Computed values

| crystal | symmetry | system | functional | result | measured |
|---|---|---|---|---|---|
| Mg2C | Fm-3m, #225 | -1.5% biaxial strain in the (001) plane | DFT (r2SCAN) | volumetric mass density 2.603 g cm⁻³; mean nearest-neighbour (NN) spacing 2.324 Å; minimum first-shell coordination distance d_min of C 2.324 Å; maximum first-shell C–neighbour separation r_max 2.324 Å; (001) out-of-plane strain -0.013 % | unstrained Mg2C (cubic, Fm-3m): density 2.503 g/cm³ |
| Fe6Ga3AlV2 | Immm, #71 | - | DFT (PBEsol) | volumetric mass density 8.222 g cm⁻³; mean nearest-neighbour (NN) spacing 2.432 Å; a-axis length 4.004 Å; length of lattice vector b 5.657 Å; unit-cell edge length c 12.00 Å; average distance between Al and its 8 nearest neighbours 2.463 Å | - |
| CsNbOBrCl3 | P1, #1 | - | DFT (r2SCAN) | volumetric mass density 3.476 g cm⁻³; mean nearest-neighbour (NN) spacing 2.382 Å; a-axis length 4.109 Å; length of lattice vector b 6.792 Å; unit-cell edge length c 8.100 Å; average distance from the Nb site to its first coordination shell 1.741 Å | - |
| DyCu4In | F-43m, #216 | - | DFT (PBEsol) | volumetric mass density 9.747 g cm⁻³; mean nearest-neighbour (NN) spacing 2.658 Å; a-axis length 7.128 Å; average of the 16 shortest interatomic distances from the Dy site 2.989 Å | - |
| SrV2O6 | C2/m | - | DFT (PBEsol) | volumetric mass density 3.213 g cm⁻³; mean nearest-neighbour (NN) spacing 1.797 Å; a-axis length 11.15 Å; length of lattice vector b 3.684 Å; unit-cell edge length c 7.313 Å; lattice parameter β (conventional cell) 100.9 deg | - |
| Zr5TiO3 | P31m, #157 | - | DFT (r2SCAN) | volumetric mass density 6.582 g cm⁻³; mean nearest-neighbour (NN) spacing 2.263 Å; a-axis length 5.589 Å; unit-cell edge length c 5.148 Å; average distance between Ti and its 3 nearest neighbours 2.233 Å; average distance between Zr and its 3 nearest neighbours 2.307 Å | - |
| Zr2PdSb3 | P-4m2, #115 | - | DFT (r2SCAN) | volumetric mass density 8.031 g cm⁻³; mean nearest-neighbour (NN) spacing 2.914 Å; a-axis length 3.955 Å; unit-cell edge length c 8.648 Å; average of the 9 shortest interatomic distances from the Zr site 3.003 Å | - |
| AlSiS3 | P-31m, #162 | - | hybrid DFT (HSE06) | volumetric mass density 2.614 g cm⁻³; mean nearest-neighbour (NN) spacing 2.202 Å; a-axis length 5.959 Å; unit-cell edge length c 6.248 Å; mean S NN distance 2.151 Å | - |
| Cd2HgZnSe4 | Cm, #8 | - | hybrid DFT (HSE06) | volumetric mass density 6.079 g cm⁻³; mean nearest-neighbour (NN) spacing 2.567 Å; a-axis length 14.17 Å; length of lattice vector b 4.263 Å; unit-cell edge length c 7.405 Å; lattice parameter β (conventional cell) 99.88 deg | - |
| niningerite (MgS) | - | - | DFT (r2SCAN) | volumetric mass density 2.671 g cm⁻³; mean nearest-neighbour (NN) spacing 2.597 Å; a-axis length 5.194 Å; shortest interatomic distance involving Mg 2.597 Å | density 2.68 g/cm³ (pycnometry), a = 5.2 Å (cubic, 298 K) |
| Ta2O5 | Pbam, #55 | - | hybrid DFT (HSE06) | volumetric mass density 5.908 g cm⁻³; mean nearest-neighbour (NN) spacing 1.853 Å; a-axis length 5.765 Å; length of lattice vector b 11.97 Å; unit-cell edge length c 3.601 Å; shortest interatomic distance involving Ta 1.806 Å | Ta2O5 (phase not stated): density 8.2 g/cm³ (given as specific gravity) |
| Zr2NbMo5 | C2/m, #12 | - | DFT (r2SCAN) | volumetric mass density 9.137 g cm⁻³; mean nearest-neighbour (NN) spacing 2.775 Å; a-axis length 6.497 Å; length of lattice vector b 8.999 Å; unit-cell edge length c 5.635 Å; lattice parameter β (conventional cell) 123.6 deg | - |